According to r2SCAN meta-GGA, ScMgNi (I4mm) has an Im ε_inter at ħω = 0.5 eV of 46, an Im ε_inter at ħω = 0.75 eV of 31, an Im ε_inter at ħω = 1 eV of 34, an Im ε_inter at ħω = 1.25 eV of 20, an Im ε_inter at ħω = 1.5 eV of 10 and an Im ε_inter at ħω = 2 eV of 11.
According to HSE06 hybrid DFT, KBi(SO4)2 (R32) has a computed bandgap of 5.88 eV.